Simulation summary

Task: estimate the DFT-r2SCAN result for tetragonal Sr2PtAu3Al4 (#115).
Answer: formation enthalpy -0.77 eV atom⁻¹

Task: estimate the r²SCAN+rVV10 result for Sn3TeSe6 (P21/m).
Answer: formation enthalpy -0.28 eV atom⁻¹